Simulation summary

PBE run on Ge3C (P3m1, trigonal), neutral Ge vacancy defect (next to 3 C), 36-atom cell, Ge-rich growth conditions finished: ΔEf = 1.0 eV